DFT results

At the r2SCAN+rVV10 level, Sr<sub>4</sub>AsCl<sub>5</sub> (C2/m) shows an enthalpy of formation of -2.5 eV/atom.
At the r2SCAN level, U2Rh3Si5 (Ibam) shows an enthalpy of formation of -0.8 eV/atom.
At the r2SCAN level, AcH(CN2) (P21/m) shows an enthalpy of formation of -0.9 eV/atom.
According to r2SCAN+rVV10, SrBaS<sub>2</sub> (R3m) has an enthalpy of formation of -2.4 eV/atom.
According to r2SCAN, In<sub>2</sub>Rh<sub>4</sub>MgSc (P4/mmm) has an enthalpy of formation of -0.8 eV/atom.
At the r2SCAN level, AuIr<sub>2</sub>Ti<sub>2</sub> (P4/mbm) shows an enthalpy of formation of -0.7 eV/atom.
At the r2SCAN+rVV10 level, ZrHfSe<sub>6</sub> (Pm) shows an enthalpy of formation of -1.2 eV/atom.
At the r2SCAN+rVV10 level, C<sub>16</sub>H<sub>11</sub>ClOSe (P-1) shows an enthalpy of formation of 0.0 eV/atom.
According to r2SCAN, Ir<sub>3</sub>Zr<sub>2</sub>Sc (P4/mmm) has an enthalpy of formation of -0.9 eV/atom.
At the r2SCAN level, CeEuAgSi3 (Fmmm) shows an enthalpy of formation of -0.6 eV/atom.
At the r2SCAN level, Cs<sub>2</sub>Np<sub>2</sub>PO<sub>4</sub>F<sub>7</sub> (P2<sub>1</sub>/c) shows an enthalpy of formation of -3.4 eV/atom.
At the r2SCAN level, In<sub>8</sub>Ni<sub>7</sub>Nd<sub>4</sub> (Cmmm) shows an enthalpy of formation of -0.4 eV/atom.
According to r2SCAN, Ta2MnCo9 (P4/mmm) has an enthalpy of formation of 0.0 eV/atom.
At the r2SCAN+rVV10 level, C<sub>24</sub>H<sub>16</sub>Cl<sub>2</sub>CuN<sub>2</sub>O<sub>4</sub> (P-1) shows an enthalpy of formation of -0.2 eV/atom.
According to r2SCAN+rVV10, SrGeSe<sub>3</sub> (P2<sub>1</sub>/c) has an enthalpy of formation of -1.1 eV/atom.
According to r2SCAN, GaRhMg<sub>2</sub> (P6<sub>3</sub>/mmc) has an enthalpy of formation of -0.5 eV/atom.